DFT results

With r2SCAN, we obtain for orthorhombic TmFe₅P₃ (Pnma) a number of electrons in occupied 5d states per Tm atom of 2.5, a number of electrons in occupied 3d states per Fe atom of 6.8, an occupied Fe 3d band center relative to the Fermi level of -3.03 eV, a number of electrons in occupied 3p states per P atom of 3.9 and an occupied P 3p band center relative to the Fermi level of -5.22 eV. Calculations on orthorhombic VMn₂Rh₃ (Pmmm) with r2SCAN yield a number of electrons in occupied 3d states per V atom of 3.7, an occupied V 3d band center relative to the Fermi level of -2.32 eV, a number of electrons in occupied 3d states per Mn atom of 5.5, an occupied Mn 3d band center relative to the Fermi level of -3.04 eV, a number of electrons in occupied 4d states per Rh atom of 8.4 and an occupied Rh 4d band center relative to the Fermi level of -2.90 eV. With r2SCAN, we obtain for orthorhombic VPd₅Pt₆ (Cmmm) a number of electrons in occupied 3d states per V atom of 3.7, an occupied V 3d band center relative to the Fermi level of -2.64 eV, a number of electrons in occupied 4d states per Pd atom of 9.2, an occupied Pd 4d band center relative to the Fermi level of -2.92 eV, a number of electrons in occupied 5d states per Pt atom of 8.9 and an occupied Pt 5d band center relative to the Fermi level of -3.39 eV. With r2SCAN, we obtain for orthorhombic CuScSnSe₃ (Pnma) a number of electrons in occupied 4p states per Se atom of 4.7 and a normalized first moment of the occupied Se 4p projected density of states about the VBM of -3.00 eV. Calculations on TaV2B4 (Immm) with r2SCAN yield a number of electrons in occupied 5d states per Ta atom of 3.9, an occupied Ta 5d band center relative to the Fermi level of -4.85 eV, a number of electrons in occupied 3d states per V atom of 3.9, an occupied V 3d band center relative to the Fermi level of -2.70 eV, a number of electrons in occupied 2p states per B atom of 2.6 and an occupied B 2p band center relative to the Fermi level of -5.50 eV. With r2SCAN, we obtain for cubic MnIrPd₆ (Fm3̄m) a number of electrons in occupied 3d states per Mn atom of 5.4, an occupied Mn 3d band center relative to the Fermi level of -3.00 eV, a number of electrons in occupied 5d states per Ir atom of 7.9, an occupied Ir 5d band center relative to the Fermi level of -2.69 eV, a number of electrons in occupied 4d states per Pd atom of 9.3 and an occupied Pd 4d band center relative to the Fermi level of -2.85 eV. With r2SCAN, we obtain for monoclinic Na₃Sc₂IrO₆ (C2/m) a number of electrons in occupied 3d states per Sc atom of 1.2, a normalized first moment of the occupied Sc 3d projected density of states about the VBM of -4.13 eV, a number of electrons in occupied 5d states per Ir atom of 7.2, a normalized first moment of the occupied Ir 5d projected density of states about the VBM of -2.23 eV, a number of electrons in occupied 2p states per O atom of 5.1 and a normalized first moment of the occupied O 2p projected density of states about the VBM of -3.75 eV. With r2SCAN, we obtain for orthorhombic LiBaPu₂N₄ (Cmcm) a number of electrons in occupied 5p states per Ba atom of 5.9, an occupied Ba 5p band center relative to the Fermi level of -12.65 eV, a number of electrons in occupied 6d states per Pu atom of 1.8, an occupied Pu 6d band center relative to the Fermi level of -3.01 eV, a number of electrons in occupied 5f states per Pu atom of 5.0 and an occupied Pu 5f band center relative to the Fermi level of -1.35 eV. Calculations on orthorhombic Zr₈Co₂IrCu (C222) with r2SCAN yield a number of electrons in occupied 4d states per Zr atom of 3.1, an occupied Zr 4d band center relative to the Fermi level of -1.65 eV, a number of electrons in occupied 3d states per Co atom of 7.8, an occupied Co 3d band center relative to the Fermi level of -1.99 eV, a number of electrons in occupied 5d states per Ir atom of 7.9 and an occupied Ir 5d band center relative to the Fermi level of -3.56 eV. With r2SCAN, we obtain for NbRhPtCu (I-4m2) a number of electrons in occupied 4d states per Nb atom of 4.1, an occupied Nb 4d band center relative to the Fermi level of -3.23 eV, a number of electrons in occupied 4d states per Rh atom of 8.3, an occupied Rh 4d band center relative to the Fermi level of -2.82 eV, a number of electrons in occupied 5d states per Pt atom of 8.9 and an occupied Pt 5d band center relative to the Fermi level of -4.12 eV. With r2SCAN, we obtain for NaMgAs (P4/nmm) a number of electrons in occupied 4s states per As atom of 1.8, a normalized first moment of the occupied As 4s projected density of states about the VBM of -9.74 eV, a number of electrons in occupied 4p states per As atom of 4.9 and a normalized first moment of the occupied As 4p projected density of states about the VBM of -1.56 eV. Calculations on rhombohedral MnIn₂GeO₆ (R3) with r²SCAN+U yield a number of electrons in occupied 3d states per Mn atom of 5.2, a normalized first moment of the occupied Mn 3d projected density of states about the VBM of -2.25 eV, a number of electrons in occupied 5s states per In atom of 0.6, a normalized first moment of the occupied In 5s projected density of states about the VBM of -5.99 eV, a number of electrons in occupied 5p states per In atom of 0.7 and a normalized first moment of the occupied In 5p projected density of states about the VBM of -4.32 eV. With r²SCAN+rVV10, we obtain for La4SiSb2 (I-42d) a number of electrons in occupied 5d states per La atom of 2.1, an occupied La 5d band center relative to the Fermi level of -2.08 eV, a number of electrons in occupied 4f states per La atom of 0.1, an occupied La 4f band center relative to the Fermi level of -1.57 eV, a number of electrons in occupied 3p states per Si atom of 3.0 and an occupied Si 3p band center relative to the Fermi level of -1.56 eV. Calculations on K6Ti2O7 (P21/c) with r2SCAN yield a number of electrons in occupied 3p states per K atom of 6.0, a normalized first moment of the occupied K 3p projected density of states about the VBM of -12.11 eV, a number of electrons in occupied 3d states per Ti atom of 2.2, a normalized first moment of the occupied Ti 3d projected density of states about the VBM of -1.76 eV, a number of electrons in occupied 2p states per O atom of 5.1 and a normalized first moment of the occupied O 2p projected density of states about the VBM of -1.09 eV. Calculations on rhombohedral LaRhPt₂Ga₄ (R3̄m) with r2SCAN yield a number of electrons in occupied 5d states per Pt atom of 8.9, an occupied Pt 5d band center relative to the Fermi level of -3.89 eV, a number of electrons in occupied 4s states per Ga atom of 1.1, an occupied Ga 4s band center relative to the Fermi level of -7.10 eV, a number of electrons in occupied 4p states per Ga atom of 2.1 and an occupied Ga 4p band center relative to the Fermi level of -3.92 eV. With r2SCAN, we obtain for tetragonal Rh₄Pt₄Sb (I4/mmm) a number of electrons in occupied 5p states per Sb atom of 3.1 and an occupied Sb 5p band center relative to the Fermi level of -5.64 eV.